Simulation summary

Task: estimate the HSE06 result for Na2YBiSe4 (space group P2/m, #10).
Answer: computed band gap 2.29 eV

Q: What does HSE06 give for Mg2Cd2HgTe5 (space group R3m, #160)?
A: The computed band gap is 1.29 eV.

Q: What does DD-PBE0 give for RhClBr2 (space group C2/m, #12)?
A: The computed band gap is 2.91 eV.

Task: estimate the HSE06 result for TiTaNb2W4 (space group C2/m).
Answer: computed band gap 0.00 eV

Task: estimate the LDA (VWN) result for PdGeS4 (space group P2/m, #10).
Answer: computed band gap 0.18 eV

Task: estimate the DD-r2SCANH result for Ag2CaPbCl6 (space group R3).
Answer: computed band gap 5.72 eV

Task: estimate the GW (G0W0@HSE06) result for InAlAsSb (space group Pmm2, #25) (-2.4% biaxial strain parallel to (100)).
Answer: computed band gap 1.27 eV

Q: What does HSE06 give for AlB2P3 (space group P3m1, #156) (uniaxial strain ε = +1.5% along [0001])?
A: The computed band gap is 0.65 eV.

Task: estimate the r2SCANh result for W3MoSe2Te6 (space group P3m1) (-1.2% uniaxial strain along [1-100]).
Answer: computed band gap 0.69 eV

Task: estimate the LDA result for RbSnAs (space group R3m, #160).
Answer: computed band gap 0.39 eV

Task: estimate the HSE06 result for MgLa4Ga (space group P4/mmm, #123).
Answer: computed band gap 0.00 eV

Q: What does WC give for CsRbPdCl4 (space group Pmmm)?
A: The computed band gap is 1.68 eV.

Q: What does HSE06 give for LuAlSi (space group Cmcm, #63)?
A: The computed band gap is 0.00 eV.

Task: estimate the HSE06+D3 result for MgOBr (space group C2/m).
Answer: computed band gap 3.97 eV

Task: estimate the AK13 result for In5GaAs6 (space group P31m, #157) (lattice fixed to that of In5GaP6).
Answer: computed band gap 1.27 eV

Task: estimate the HSE06 result for WNb4 (space group P-1, #2).
Answer: computed band gap 0.00 eV